{"formula": "Cl5K4Na", "sg": "R-3m, #166", "xc": "r2SCAN+SOC", "valence spin splitting [meV]": 0.00, "valence spin splitting coefficient α [eV Å]": 0.00, "conduction spin splitting [meV]": 0.00, "conduction spin splitting coefficient α [eV Å]": 0.00}
{"formula": "As3RbSn3", "sg": "Pnma, #62", "xc": "HSE06", "computed least direct gap [eV]": 1.18, "computed band gap with spin-orbit coupling [eV]": 0.98, "computed least direct gap with spin-orbit coupling [eV]": 1.17}